Simulation summary

When Fe4Sm2Ba2O11 (Cmmm, No. 65) is calculated with HSE06 (remark: 4f levels left out), the calculated direct band gap is 3.63 eV. We ran r2SCAN on AlRh2Sc6 (Immm, No. 71) and found that its plasma frequency is 1.52 eV, its rms Fermi velocity ⟨v_F²⟩^(1/2) is 1.34 ×10⁵ m/s, its figure of merit ρ0λ is 32.2 ×10⁻¹⁶ Ω m², its lowest free-carrier plasma energy is 1.27 eV, its highest plasma frequency ωp in any direction is 1.78 eV and its ρ × λ (best axis) is 23.5 ×10⁻¹⁶ Ω m². When ZrSe2O6 (P2_1/c, No. 14) is calculated with r2SCAN, the bulk modulus K is 40 GPa. We ran r2SCAN+U+rVV10 on CuAgK2Br5 (Cmc2_1, No. 36) and found that its minimum copper–bromine bond distance d_min is 2.39 angstrom, its minimum silver–bromine bond distance d_min is 2.74 angstrom and its minimum potassium–bromine bond distance d_min is 3.17 angstrom. When WAmO4 (C2/c, No. 15) is calculated with HSE06, the calculated Eg is 0.86 eV. When Ca2InSn (P4/mmm) is calculated with r2SCAN, the quadrupole asymmetry parameter for tin is 0.00. When USc2O6 (P4_2/mnm, No. 136) is calculated with r2SCAN, the minimum uranium–oxygen bond distance d_min is 2.08 angstrom and the minimum scandium–oxygen bond distance d_min is 2.10 angstrom. We ran r2SCAN on CoTa4Ge (P4/mcc, No. 124) and found that its bare Drude plasma energy is 2.24 eV, its minimum unscreened plasma energy over polarizations is 2.08 eV, its lowest plasmon frequency is 20.53 eV, its solar absorptance of an opaque sample is 45 %, its visible light transmittance of a 10 nm film is 18 % and its hyperbolic bandwidth is 0.00 eV. We ran r2SCAN on RhFe3Zr2 (P6_3/mmc, No. 194) and found that its hyperbolic bandwidth is 0.00 eV and its mean imaginary part of the interband dielectric function from 800 to 2500 nm is 56. When NbRaF6 (C2/m, No. 12) is calculated with r2SCAN, the paramagnetic Curie temperature θp is -0.25 K. We ran r2SCAN+SOC on BiCaKF6 (P-6, No. 174) and found that its band gap Eg including spin-orbit coupling (r2SCAN) is 4.78 eV. When Al8Au4LaSi (I4/mmm, No. 139) is calculated with r2SCAN, the wavelength of the dip in reflectivity is 650 nm and the R at the reflectance dip is 44 %.